Computed values

crystal	space group	functional	remark	excess enthalpy over a mechanical mixture of F-43m ZnS and F-43m ZnSe [meV atom⁻¹]
cubic ordered ZnSe0.25S0.75	P-43m	vdW-DF3-opt2	-	7.780
Zn2SeS	P-4m2	B1WC	doubtful: it includes the strain energy of another functional's geometry	9.634